amorphous InGaZnO4 of low density (5.24 g/cm³), Ga atom (neighbours O at 1.78 and 1.91 Å; H at 1.71 Å; nearest metal Ga at 2.96 Å; 1.69 Å from the defect) with the most spin in its sphere at an O vacancy holding one H (charge 0; as H on metal; the missing O was bonded to 2 Ga and 1 Zn; nearest metals Ga at 1.7 Å, Ga at 1.8 Å, Zn at 3.1 Å, Zn at 3.4 Å and In at 3.8 Å) by LAK on r²SCAN geometries (remark: a learned potential made the glass; this form is never the stable one in HSE06) → local s spin magnetization inside the PAW sphere 0.101 electrons, l = 1 projected spin population in the atom's PAW augmentation sphere 0.109 electrons, l = 2 spin population in the atom's PAW augmentation sphere 0.006 electrons